First-principles data

an O vacancy with added S near the interface of amorphous La2O3 on amorphous SiO2, 0.5 Å into the amorphous La2O3 from interface 1 by r2SCAN meta-GGA (remark: one site in one model; a nearby site is lower; a lower state of another sort isn't counted; a lower structure may be missing; includes a wider rearrangement of the stack; not checked against measurements) => S binding energy at fixed charge state q = +2 (free-atom reference, positive = bound) 5.24 eV, binding energy with respect to atomic S (positive = exothermic binding) at EF = EV of amorphous La2O3 5.24 eV
S-decorated O vacancy near the interface of amorphous ZrO2 on amorphous Al2O3, depth in a-Al2O3 = 0.1 Å, relative to interface 1 by r2SCAN meta-GGA (remark: one site in one model; includes a wider rearrangement of the stack; a lower structure may be missing; the passivant doesn't stay bonded at the defect; an unsure charge correction; not checked against measurements) => binding energy with respect to atomic S (positive = exothermic binding) at EF = EV of amorphous ZrO2 6.19 eV